Calculated properties

With DFT-r2SCAN, we obtain for Ca2Co2Cl [P63/mmc] a bulk modulus of 54 GPa.